Simulation summary

Crystal, Space group, Case, Theory, Remark, Result
silylation channel of the gas-phase InF3 + Si2H6 reaction leading to In(SiH3)F2 + SiH3F, -, -, ωB97X-D3(BJ), -, newly formed In–Si bond distance in product 1 2.51 Å; Mayer bond order of the first product's new indium–silicon bond 0.95; charge on In in the first product from Hirshfeld population analysis 0.68 e; length of the newly formed Si–F bond in the second product 1.61 Å; Mayer bond order of the new Si-F bond in the second product 1.06; Hirshfeld charge on Si in the second product 0.43 e
molybdenum, #229, "[1-11] step on the (110) surface, unreconstructed, monatomic step, from vicinal (4 3 -1), terrace width 8.9 Å", r2SCAN+rVV10 on rescaled PBEsol geometries, this method missed its lab check, step energy per repeat unit along the edge 475 meV; formation energy per unit length of step edge 174.2 meV/Å
a-InGaZnO4 at a low density of 5.24 g/cm³, -, "O atom (bonded to 3 In and 1 Zn; 3.48 Å from the defect) at interstitial H (charge +1; as a hydroxyl; nearest metals Ga at 2.3 Å, Zn at 2.6 Å, In at 2.6 Å, Zn at 3.1 Å and Zn at 3.4 Å)", r²SCAN, "not checked against measurements; a learned potential made the glass; without the cell's charged background, about 0.2 eV higher per unit of positive charge; with the core hole its sign may differ", "O 1s BE shift (initial state only) vs. mean O BE of the defect-free film 0.56 eV; O 1s binding energy shift in the initial-state approximation, relative to the same atom without the defect 0.42 eV"
amorphous-phase HfO2, -, "reaction Hf-O + H2O → Hf-OH + H-O of one molecule with one Hf-O bond, for one 2.08 Å Hf–O bond chosen for its low-energy transition state, attacked Hf coordinated by 6 O, leaving O by 3 Hf, Hf–O–Hf angles 106° and 147° to that bond", r2SCAN+rVV10, not checked against measurements; a learned potential made the glass; other bonds change too; the search is unsure in glasses with a metal, insertion energy of the intact molecule from the gas phase to a site beside the bond in the empty glass -1.34 eV
single gas-phase pair of neutral Ar and Sr atoms, -, "head-on approach along the lowest potential curve found, at the stated c.m. energy", scalar-relativistic Hartree-Fock, not checked against measurements, r_min at 1000 eV 0.544 Å; r_min at 3000 eV 0.3706 Å
an isolated pair of neutral Rb and Sr atoms, -, "lowest electronic state found, spin-unrestricted", scalar-relativistic r2SCAN, -, S² expectation value at an internuclear distance of 1.3 Å 1.28; S² expectation value at an internuclear distance of 1.4 Å 0.94; S² expectation value at an internuclear distance of 1.5 Å 0.76; S² expectation value at an internuclear distance of 1.6 Å 0.76; S² expectation value at an internuclear distance of 1.8 Å 0.76; S² expectation value at an internuclear distance of 2 Å 0.80
α-cristobalite SiO2(101) at a single-silanol coverage of 4.9 groups/nm², -, "etch step (*O)3Si(OCH3) + HF(g) → (*O)3SiF + CH3OH(g) (HF replacing OCH3), 1.63 nm² slab model", r2SCAN+rVV10, charges from the smooth valence density, q_Bader(reacting Si) at the TS 3.24 e; q_Bader(reacting O) at the TS -1.36 e; q_Bader(reacting F) at the TS -0.82 e; q_Bader(reacting H) at the TS 0.72 e
ordered Hf0.5Zr0.5O2, #4, "Zn_Hf, ordered alloy, elemental reference states for all atomic chemical potentials", r2SCAN with HSE06 band edges, not checked against measurements, defect formation energy with E_F halfway between the VBM and CBM 7.26 eV; equilibrium charge state for a mid-gap Fermi level -2 e
amorphous In-Ga-Zn-O (In:Ga:Zn = 4:2:3), -, "O atom (bonded to 2 In and 2 Zn; 2.57 Å from the defect) at an O vacancy holding one H (charge +1; as H on metal; the missing O was bonded to 2 In and 2 Zn; nearest metals Zn at 1.8 Å, Zn at 1.9 Å, In at 2.0 Å, In at 2.6 Å and In at 3.7 Å)", HSE06 on r2SCAN geometries, such values missed their lab check; a learned potential made the glass, nuclear quadrupole coupling constant C_Q of ¹⁷O 2.20 MHz
O interstitial in amorphous In-Zn-O (In:Zn = 5:1), -, "site that at defect charge 0 hosts a peroxo group, with three O–In bonds of 2.19, 2.20 and 2.64 Å from one O and two of 2.13 and 2.29 Å from the other", HSE06 (relaxed in HSE06), "a learned potential made the glass; not checked against measurements, and a related check on crystals missed; one site in one model; includes a lasting rearrangement of the glass", effective correlation energy U -0.64 eV
elementary step CH2C(C)CCHCHC* + * → CCHCHC* + CH2CC* on Ru(0001), -, -, harmonic transition-state theory on RPBE//rev-vdW-DF2, -, "lg(k_fwd/s⁻¹) at 200 °C 8.0; lg(k_fwd/s⁻¹) at 300 °C 9.0; lg(k_fwd/s⁻¹) at 400 °C 9.7; 300 °C reverse rate constant per site at unit coverages, log10(k/s⁻¹) 4.1"
aqueous-phase H2SO4 attack cleaving the Ti–N linkage of the Ti(OH)3-NHTi(OH)3 cluster representing an oxidized titanium nitride surface, -, "3 additional explicit water molecules, 1 M preassociated etchant, incoming ligand binds to the metal first", ωB97M-V/SMD//B3LYP-D4, "this method missed its lab check; no saddle was found, so a constrained structure stands in for it; includes the metal's uptake of water; the metal may hold too few waters; forms with a further bridge, which can be much lower, were left out", ΔG(separated reactants → Ti-N cleavage TS3) at 25 °C -55.4 kJ/mol